First-principles data

amorphous In-Ga-Zn-O (In:Ga:Zn = 3:2:1), O atom (bonded to 2 In and 1 Zn; to 2 In, 1 Ga and 1 Zn without the defect; 3.43 Å from the defect) at interstitial H (charge -1; as H on metal; nearest metals Ga at 1.6 Å, In at 2.3 Å, Zn at 2.7 Å, In at 2.8 Å and In at 3.3 Å) | LAK on r2SCAN geometries (remark: such values missed their lab check; a learned potential made the glass; usually not the lowest form at this charge) | quadrupole coupling C_Q of ¹⁷O 3.37 MHz
amorphous gallium-zinc oxide (1:2 Ga:Zn), O atom (bonded to 2 Ga and 2 Zn at 1.86 to 2.40 Å), quenched, defect-free, sample ID 3 | LAK on r2SCAN geometries (remark: such values missed their lab check; a learned potential made the glass) | quadrupole coupling C_Q of ¹⁷O 3.19 MHz
a-InGaZnO4 (cooling rate 270 K/ps), O atom (bonded to 2 In and 1 Zn; 3.66 Å from the defect) at an O vacancy with one H 3.6 Å away (charge -1; as H on metal; the missing O was bonded to 2 In and 1 Ga; the metals nearest to the vacant site are Zn at 1.5 Å, In at 1.9 Å, Zn at 2.1 Å, Zn at 2.6 Å and Ga at 3.0 Å) | HSE06 on r2SCAN geometries (remark: such values missed their lab check; a learned potential made the glass; metals trap two of the electrons, and in HSE06 such forms are almost never as stable as charge +1; includes a lasting rearrangement of the glass) | quadrupole coupling C_Q of ¹⁷O 5.14 MHz
amorphous In-Ga-Zn-O (In:Ga:Zn = 5:1:6), O atom (bonded to 2 In and 2 Zn; 3.03 Å from the defect) at an O vacancy with one H 3.7 Å away (charge -1; as H on metal; the missing O was bonded to 2 In and 2 Zn; the metals nearest to the vacant site are Zn at 1.8 Å, In at 2.0 Å, Zn at 2.3 Å, In at 2.7 Å and In at 3.4 Å) | r2SCAN (remark: such values missed their lab check; a learned potential made the glass; it may ionize in a larger cell; metals trap two of the electrons, and in HSE06 such forms are almost never as stable as charge +1) | quadrupole coupling C_Q of ¹⁷O -2.01 MHz | field-gradient asymmetry η 0.53
amorphous indium-zinc oxide (1:5 In:Zn), O atom (bonded to 4 Zn; 2.66 Å from the defect) at an O vacancy (charge +2; the missing O was bonded to 4 Zn; nearest metals Zn at 1.9 Å, Zn at 2.0 Å, Zn at 2.1 Å, Zn at 2.9 Å and Zn at 3.3 Å) | HSE06 on r2SCAN geometries (remark: such values missed their lab check; a learned potential made the glass) | quadrupole coupling C_Q of ¹⁷O -1.88 MHz
amorphous indium-gallium oxide (1:5 In:Ga), O atom (bonded to 2 In and 1 Ga at 1.84 to 2.23 Å), quenched, defect-free, sample ID 6 | r2SCAN with semicore states (remark: such values missed their lab check; a learned potential made the glass) | quadrupole coupling C_Q of ¹⁷O 6.10 MHz
amorphous gallium-zinc oxide (1:5 Ga:Zn), O atom (bonded to 1 Ga and 2 Zn; 3.57 Å from the defect) at interstitial H (charge -1; as H on metal; nearest metals Zn at 1.7 Å, Zn at 2.0 Å, Zn at 2.4 Å, Zn at 2.5 Å and Zn at 2.9 Å) | HSE06 on r2SCAN geometries (remark: such values missed their lab check; a learned potential made the glass; usually not the lowest form at this charge; the sign means little, as η is near 1) | quadrupole coupling C_Q of ¹⁷O 4.28 MHz
amorphous In-Ga-Zn-O (In:Ga:Zn = 2:1:2), O atom (bonded to 2 In and 1 Ga at 1.84 to 2.25 Å), quenched, defect-free, sample ID 5 | LAK on r2SCAN geometries (remark: such values missed their lab check; a learned potential made the glass) | quadrupole coupling C_Q of ¹⁷O 4.27 MHz
amorphous indium-gallium oxide (1:2 In:Ga), O atom (bonded to 2 In and 1 Ga; 2.75 Å from the defect) at an O vacancy holding two H (charge 0; as two H on metals; the missing O was bonded to 2 In and 1 Ga; nearest metals Ga at 1.9 Å, Ga at 2.7 Å, In at 2.9 Å, Ga at 3.2 Å and In at 3.3 Å) | HSE06 on r2SCAN geometries (remark: such values missed their lab check; a learned potential made the glass) | quadrupole coupling C_Q of ¹⁷O 6.20 MHz
amorphous indium-gallium oxide (2:1 In:Ga), O atom (bonded to 3 In and 1 Ga; 2.59 Å from the defect) at an O vacancy (charge +2; the missing O was bonded to 1 In and 2 Ga; nearest metals Ga at 2.1 Å, In at 2.2 Å, Ga at 2.6 Å, Ga at 2.8 Å and In at 3.6 Å) | LAK on r2SCAN geometries (remark: such values missed their lab check; a learned potential made the glass; includes a lasting rearrangement of the glass) | quadrupole coupling C_Q of ¹⁷O 3.34 MHz
amorphous indium-zinc oxide (2:1 In:Zn), O atom (bonded to 3 In and 1 Zn at 2.05 to 2.18 Å), quenched, defect-free, sample ID 8 | LAK on r2SCAN geometries (remark: such values missed their lab check; a learned potential made the glass) | quadrupole coupling C_Q of ¹⁷O -1.13 MHz
amorphous In-Ga-Zn oxide (In:Ga:Zn = 2:1:3), O atom (bonded to 2 In and 2 Zn; 3.63 Å from the defect) at an O vacancy holding two H (charge +2; as one H on metal and a hydroxyl; the missing O was bonded to 2 In and 2 Zn; nearest metals In at 2.1 Å, In at 2.2 Å, Zn at 2.6 Å, Zn at 3.1 Å and Zn at 3.2 Å) | LAK on r2SCAN geometries (remark: such values missed their lab check; a learned potential made the glass; the sign means little, as η is near 1) | quadrupole coupling C_Q of ¹⁷O -2.87 MHz
amorphous In-Ga-Zn-O (In:Ga:Zn = 1:4:1), O atom (bonded to 2 In and 2 Ga; 2.81 Å from the defect) at an O vacancy holding one H (charge -1; as H on metal; the missing O was bonded to 1 In, 2 Ga and 1 Zn; nearest metals Zn at 2.1 Å, In at 2.2 Å, Ga at 2.2 Å, Ga at 2.8 Å and Zn at 3.1 Å) | HSE06 on r2SCAN geometries (remark: such values missed their lab check; a learned potential made the glass; it may ionize in a larger cell; metals trap two of the electrons, and in HSE06 such forms are almost never as stable as charge +1) | quadrupole coupling C_Q of ¹⁷O -2.42 MHz
amorphous In-Ga-Zn-O (In:Ga:Zn = 4:1:1), O atom (bonded to 3 In and 1 Zn; 2.59 Å from the defect) at interstitial H (charge -1; as H on metal; nearest metals In at 1.9 Å, In at 2.0 Å, In at 2.7 Å, In at 2.9 Å and In at 3.5 Å) | HSE06 on r2SCAN geometries (remark: such values missed their lab check; a learned potential made the glass; usually not the lowest form at this charge) | quadrupole coupling C_Q of ¹⁷O -1.85 MHz
amorphous gallium-zinc oxide (2:1 Ga:Zn), O atom (bonded to 2 Ga and 1 Zn at 1.85 to 1.88 Å) (the higher in coupling of 2 such), quenched, defect-free, sample ID 8 | r2SCAN with semicore states (remark: such values missed their lab check; a learned potential made the glass) | quadrupole coupling C_Q of ¹⁷O 5.49 MHz
amorphous In-Ga-Zn-O (In:Ga:Zn = 1:3:2), O atom (bonded to 1 In, 2 Ga and 1 Zn; 3.71 Å from the defect) at interstitial H (charge +1; as a hydroxyl; nearest metals Ga at 2.4 Å, Ga at 2.5 Å, Ga at 2.5 Å, Zn at 2.6 Å and In at 3.1 Å) | r2SCAN (remark: such values missed their lab check; a learned potential made the glass) | quadrupole coupling C_Q of ¹⁷O -2.48 MHz | field-gradient asymmetry η 0.15